Calculated properties

Within LDA, Cs1 F3 O3 Rb2 W1 (R3) is found to have an energy of mixing from Rb3WO3F3 and Cs3WO3F3 in the R3 structure of -9.635 meV/atom.